Au3In [Pmmn], (001) surface, 20.5 Å film | HSE06 | work function φ: 4.6 eV
monoclinic Ba2PtAs2(010) surface [C2/m, no. 12], t_film = 8.5 Å | r2SCAN | work function φ: 2.8 eV
orthorhombic cobalt monogermanide (CoGe) [Pnma, no. 62], (001)-oriented surface, t_film = 6.0 Å | HISS (remark: doubtful) | work function φ: 4.6 eV
ZrNiAl-type LaPdSn(10-10) surface, t_film = 19.7 Å | r2SCAN | work function φ: 2.7 eV
rhombohedral La4ZnAl2(10-11) surface [R-3m, no. 166], t_film = 8.9 Å | mBEEF | work function φ: 3.0 eV
tetragonal CdSn3Se4(110) surface [P4/mmm, no. 123], t_film = 14.7 Å | r2SCAN+SOC | work function φ: 4.0 eV
SnAu, (110) thin film, approximately 15 Å thick, with Al on the outermost Sn sites | LDA (remark: doubtful) | work function φ: 4.9 eV
tetragonal La3AuZn2(110) surface [P4/mmm, no. 123], t_film = 10.5 Å | r2SCAN+SOC | work function φ: 2.9 eV
Sn4TeS7, point defect V_S (q = 0) (site 3 of 3) in a sheet, periodic cell with 36 atoms | r2SCAN+D3(BJ) (remark: doubtful) | work function φ: 5.0 eV
cubic ScRhPtZn(110) surface [F-43m, no. 216], t_film = 6.6 Å | PBEsol | work function φ: 4.3 eV
rhombohedral Ni3AuBi8(0001) surface [R-3, no. 148], t_film = 7.5 Å | HISS (remark: doubtful: the cells may differ in a second way, such as a distortion that only some of them made, so their differences needn't come from the stated change) | work function φ: 4.4 eV
tetragonal SnTe3(110) surface [P4/nmm, no. 129], t_film = 9.3 Å | PBEsol (remark: doubtful) | work function φ: 4.3 eV